First-principles data

## rock-salt ScN (space group Fm-3m)
DFT-r2SCAN results
Poisson's ratio (Voigt–Reuss–Hill average): 0.187
polycrystalline longitudinal sound velocity: 10.13 km/s
S-wave velocity of the polycrystalline material: 6.285 km/s
θD from the mean sound velocity: 914.8 K
measured: Debye temperature 721 K

## InScN2 (space group P3m1)
DFT-HSE06 results
theoretical smallest direct gap: 2.355 eV

## Hf5NbC6 (space group C2/m), +1% biaxial strain parallel to (001)
DFT-r2SCAN results
lattice parameter along the a axis: 17.09 Å
b-axis length: 3.288 Å
unit cell dimension c: 5.621 Å
volumetric mass density: 11.81 g/cm3
⟨dNN⟩: 2.300 Å
min. C–1NN distance: 2.279 Å

## Ga2Al3P2As3 (space group Imm2), -3% biaxial strain parallel to (100)
HSE06@PBE results
theoretical smallest direct gap: 1.903 eV